Simulation summary

Crystal & Symmetry & Case & expt. & Functional & Remark & Result \\
\hline
NbZn3 & - & (111)-oriented slab, t ≈ 9 Å, outermost Zn atoms replaced with Cd & - & DFT (PBE) & - & density of states within about 0.2 eV of the Fermi energy 0.711 states/eV per atom \\
Si2GeN4 & P1 & substitutional Sb impurity at the Ge site (site 2 of 4), 1 of 4 replaced & - & PBE+D3(BJ) & doubtful: it includes the strain energy of another functional's geometry & ΔE_sub 4.3 eV \\
TiTaSi4 & Amm2 & - & - & r2SCAN+D3(BJ) & - & density of states within about 0.4 eV of the Fermi energy 0.369 states/eV per atom \\
monoclinic Ga2O3 & - & - & smallest direct gap = 4.9 eV (β, ARPES) & DFT (PBE) & - & calculated minimum direct band gap 2.260 eV \\
Sn3PbO4 & - & neutral Sn vacancy (site 1 of 2) in a sheet, 32-atom cell, from the pure elements & - & r2SCAN+rVV10 & doubtful: it includes the strain energy of another functional's geometry & formation enthalpy 3.2 eV \\
YTiGe & P4/nmm & - & - & DFT-LDA & - & density of states within about 0.2 eV of the Fermi energy 1.053 states/eV per atom \\
PdNiSi2 (010) surface & P21/m & 3.4 Å thick film & - & DFT (PBEsol) & - & surface formation energy 1.8 J m⁻² \\
ZrTa4C5 & R-3m & neutral Zr-on-Ta antisite (site 2 of 2), supercell of 40 atoms & - & DFT (PBEsol) & - & density of states within about 0.4 eV of the Fermi energy 0.289 states/eV per atom \\